crystal  case  theory  remark  solute energy at the most stable free-surface site on either side of the fracture, relative to substitutional solution in bulk Ru (negative = segregates) [eV]
Sc at the (10-11)[1-210] symmetric tilt grain boundary in hcp Ru  one solute atom per 0.66 nm²  r²SCAN  not checked against measurements  -1.72